First-principles data

Formula  Symmetry  Method  Remark  Result
hexagonal LuGaO<sub>3</sub>  P6<sub>3</sub>cm, No. 185  r2SCAN  signs depend on the cell's orientation  Pockels tensor component r<sub>33</sub> -0.83 pm/V; Pockels tensor component r<sub>51</sub> 0.43 pm/V; Pockels tensor component r<sub>13</sub> 0.11 pm/V
orthorhombic BaCaCdSb<sub>2</sub>  Cmc2<sub>1</sub>, No. 36  r2SCAN and r2SCAN+rVV10  signs depend on the cell's orientation  Pockels tensor component r<sub>51</sub> 1.07 pm/V; Pockels tensor component r<sub>23</sub> 0.84 pm/V; Pockels tensor component r<sub>13</sub> 0.64 pm/V; Pockels tensor component r<sub>42</sub> 0.54 pm/V; Pockels tensor component r<sub>33</sub> 0.15 pm/V
BaTi2O5  C2  r2SCAN  signs depend on the cell's orientation  Pockels tensor component r<sub>43</sub> -10.6 pm/V; Pockels tensor component r<sub>22</sub> -9.73 pm/V; Pockels tensor component r<sub>61</sub> -3.53 pm/V; Pockels tensor component r<sub>41</sub> -2.86 pm/V; Pockels tensor component r<sub>12</sub> -2.84 pm/V; Pockels tensor component r<sub>32</sub> -2.61 pm/V
monoclinic NaNbS<sub>6</sub>  Cc, No. 9  r2SCAN  signs depend on the cell's orientation  Pockels tensor component r<sub>33</sub> 0.27 pm/V; Pockels tensor component r<sub>21</sub> 0.16 pm/V; Pockels tensor component r<sub>13</sub> -0.10 pm/V; Pockels tensor component r<sub>51</sub> 0.04 pm/V